Calculated properties

When the rhombohedral Li$_7$NbO$_6$ (0001) surface (R3) is calculated with r2SCAN, the surface energy σ is 0.6 J/m².
We ran r2SCAN on the (100) surface of Cu2SiSe2S (Cmc21) and found that its surface energy σ is 0.2 J/m².